First-principles data

TlGaSeTe in P4/mbm, tetragonal; PW91; theoretical E_g (direct): 0.696 eV